Formula & Symmetry & System & Functional & Remark & Result \\
\hline
BaPbSe$_2$ & R$\bar{3}$m & - & PET-MAD-S 1.6 (machine-learned potential) & - & lowest optical phonon at the zone centre (negative if imaginary) 39.53 cm⁻¹ \\
Fe$_7$Ga & I4/mmm & - & MACE-MPA-0 (machine-learned potential) & - & lowest optical phonon at the zone centre (negative if imaginary) 152.4 cm⁻¹ \\
NbRuSi & P$\bar{6}$m2 & - & PET-OMAD-S (machine-learned potential) & - & lowest optical phonon at the zone centre (negative if imaginary) 96.01 cm⁻¹ \\
Zn$_2$CdTeO$_6$ & R3 & - & DFT-PBEsol & - & lowest optical phonon at the zone centre (negative if imaginary) 92.17 cm⁻¹ \\
InSe & C2/m & +1.5% biaxial strain in (100), no Poisson relaxation & r2SCAN+D3(BJ) & doubtful: it relaxed to a cell whose proportions differ from the given one's by over 8% & lowest optical phonon at the zone centre (negative if imaginary) 63.31 cm⁻¹ \\
Hg$_2$AgInSe$_4$ & I$\bar{4}$2m & - & DFT-PBEsol & - & lowest optical phonon at the zone centre (negative if imaginary) 23.57 cm⁻¹ \\
BiSbSeTe$_2$ & P2/m & uniaxial [010] strain of -0.75% & r2SCAN+D3(BJ) & - & lowest optical phonon at the zone centre (negative if imaginary) 40.16 cm⁻¹ \\
Zr$_2$Ti$_3$MoC$_6$ & P4/mmm & - & DFT-PBEsol & - & lowest optical phonon at the zone centre (negative if imaginary) 113.8 cm⁻¹ \\
AgSb$_3$O$_6$ & P2/m & - & DFT (r2SCAN) & - & lowest optical phonon at the zone centre (negative if imaginary) -215.4 cm⁻¹ \\
CoPdNi$_4$ & Cmmm & +0.75% (001) biaxial strain & PET-OMat-S (machine-learned potential) & - & lowest optical phonon at the zone centre (negative if imaginary) 140.1 cm⁻¹ \\
MgY$_2$SnO$_6$ & R$\bar{3}$ & - & DFT (r2SCAN) & - & lowest optical phonon at the zone centre (negative if imaginary) 139.5 cm⁻¹; mean electronic relative permittivity 3.825; long-wavelength refractive index (mean over directions) 1.956; birefringence (extraordinary less ordinary index) -0.032 \\
Sr$_2$ZnCuAs$_2$ & P$\bar{6}$m2 & - & DFT-PBEsol & - & lowest optical phonon at the zone centre (negative if imaginary) -35.66 cm⁻¹ \\
IrN$_2$ & P2$_1$/c & -2.4% (010) biaxial strain & DFT-PBEsol & - & lowest optical phonon at the zone centre (negative if imaginary) 183.2 cm⁻¹ \\
Zr$_3$Al$_3$Si$_2$C$_4$ & P$\bar{3}$m1 & - & PET-OMat-S (machine-learned potential) & - & lowest optical phonon at the zone centre (negative if imaginary) 27.51 cm⁻¹ \\
SrCaSn$_2$N$_4$ & P4mm & - & PET-OMAD-S (machine-learned potential) & - & lowest optical phonon at the zone centre (negative if imaginary) 21.44 cm⁻¹ \\
ZrTiW$_4$Mo$_6$ & C2/m & - & DFT-PBEsol & - & lowest optical phonon at the zone centre (negative if imaginary) 117.7 cm⁻¹ \\